First-principles data

With DFT-r2SCAN, we obtain for an undercoordinated C site (three Si neighbors, one dangling bond) to which H has been added near the boundary between SiO2 and the polar planes of 4H-SiC (model 2) (1.0 Å into the 4H-SiC from its (000-1) carbon-face interface with SiO2 (interface 2)) (remark: one site in one model; shallow levels aren't counted; a lower structure may be missing) a stable charge across the gap of 4H-SiC of 0.00 e.